Computed values

Ge1 Nb2 Ni2 Si1 (110) surface in Pmc21, thickness t = 9.8 Å; HSE06; density of electronic states g(E) within roughly 0.2 eV on either side of the Fermi level: 0.435 states/eV per atom
CoAgAl2 in I-4m2, (100) surface, 5.5 Å film; HSE06; density of electronic states g(E) within roughly 0.2 eV on either side of the Fermi level: 0.416 states/eV per atom
C1 Ga1 Hf1 Ta1 (11-20) surface in P-3m1, thickness t = 7.9 Å; r2SCAN; density of electronic states g(E) within roughly 0.2 eV on either side of the Fermi level: 0.491 states/eV per atom
C1 Sc3 (11-20) surface in R-3m, thickness t = 6.5 Å; HSE06; density of electronic states g(E) within roughly 0.2 eV on either side of the Fermi level: 0.532 states/eV per atom
Pd5 Zn1 (10-10) surface in P-62m, thickness t = 8.2 Å; r2SCAN; density of electronic states g(E) within roughly 0.2 eV on either side of the Fermi level: 1.553 states/eV per atom
Mg2 Pd1 Sn2, (101)-oriented slab, thickness ≈ 9 Å, indices referred to the ordered cell; PBEsol; density of electronic states g(E) within roughly 0.2 eV on either side of the Fermi level: 0.220 states/eV per atom
Se3 V2 (010) surface in Cm, thickness t = 5.2 Å; r2SCAN (remark: doubtful: the cells may be in different spin or electronic states, so their differences needn't come from the stated change); density of electronic states g(E) within roughly 0.2 eV on either side of the Fermi level: 0.263 states/eV per atom
Al1 Hf2 (100) surface in I4/mcm, thickness t = 13.5 Å; r2SCAN; density of electronic states g(E) within roughly 0.2 eV on either side of the Fermi level: 0.828 states/eV per atom